{"formula": "AlNb2Sb3", "sg": "P-4m2", "xc": "r2SCAN", "mean atomic volume [Å^3/atom]": 20.5}
{"formula": "Hg2Zn2S3O12", "sg": "C2", "case": "spin polarisation off", "xc": "r2SCAN+rVV10", "formation energy [eV atom⁻¹]": -1.40}
{"formula": "Tl2TeCl6", "sg": "R-3", "xc": "G0W0 with the Bethe-Salpeter equation (from r2SCAN)", "remark": "estimated for the indirect exciton, with the direct one at 3.80 eV", "calculated G0W0+BSE optical gap [eV]": 3.60}
{"formula": "GaMnNi2", "sg": "I4/mmm", "xc": "r2SCAN", "spin polarization of the current (negative for minority spin) [%]": 60}
{"formula": "BeCe3Li3B2", "sg": "P-62m", "xc": "r2SCAN", "spin polarization of the current (negative for minority spin) [%]": 0.0}
{"formula": "beta-GaO(OH)", "sg": "Pmn21", "xc": "optB86b-vdW", "mass density [g/cc]": 5.30, "E_hull (compound itself excluded from the hull) [meV atom⁻¹]": 9, "measured": "GaO(OH) (phase not stated): density = 5.23 g/cm³ (orthorhombic)"}
{"formula": "LaSiP3", "sg": "P21/c", "xc": "r2SCAN", "mean atomic volume [Å^3/atom]": 22.1}
{"formula": "SnCa2Sr3S6", "sg": "C2/m", "xc": "r2SCAN", "formation energy [eV atom⁻¹]": -2.10}
{"formula": "HfS2", "sg": "P42/mnm", "xc": "r2SCAN+rVV10", "lowest optical phonon frequency [cm-1]": -14, "highest zone-centre vibrational frequency including the LO shift [cm-1]": 426}
{"formula": "AlZnSbSe", "sg": "Cc", "xc": "HSE06", "mean atomic volume [Å^3/atom]": 26.1}
{"formula": "ZnBaAsP", "sg": "Imm2", "xc": "r2SCAN+rVV10", "magnetic moment [μB/atom]": 0.00}
{"formula": "α-GaF3", "xc": "r2SCAN", "mass density [g/cc]": 4.57, "E_hull (compound itself excluded from the hull) [meV atom⁻¹]": -1028, "crystal binding energy relative to isolated atoms [eV atom⁻¹]": 4.27, "measured": "density = 4.47 g/cm³ (rhombohedral), cohesive energy = 4.35 eV per atom (heats of formation)"}